Simulation summary

V2Tl3F7 (#139) | r2SCAN+U | nearest neighbours (V–F): 2.06 Å | nearest neighbours (Tl–F): 2.80 Å